Calculated properties

aluminum adatom on the (111) surface of nickel was studied in RPBE//rev-vdW-DF2 (remark: the same calculation in rev-vdW-DF2 missed its lab check), where its E$_{form}$ relative to bulk Al equals -0.31 eV. the Mo(CH$_2$CHCH$_2$)(CH$_2$CHCH) adsorbate on Mo(110) was studied in optB88-vdW//rev-vdW-DF2 (remark: the same calculation in rev-vdW-DF2 missed its lab check; some starts fell apart, so it may be short-lived), where its formation energy relative to Mo(s), CH$_4$(g) and H$_2$(g) equals 3.97 eV. atomic H on F-precovered Ir(111) (3.9 F/nm²) (1.03 nm² surface supercell) was studied in r²SCAN+rVV10//rev-vdW-DF2 (remark: the same calculation in rev-vdW-DF2 missed its lab check on clean surfaces), where its H$_2$(g)-referenced formation energy equals -0.60 eV and its change in adsorption energy relative to the clean surface (positive = weaker binding) equals 0.02 eV. Within rev-vdW-DF2, SiClOH* on Si-terminated t-MoSi$_2$(112) (remark: this method missed its lab check) is found to have a formation energy relative to H$_2$O(g), SiH$_4$(g), HCl(g) and H$_2$(g) of -2.27 eV.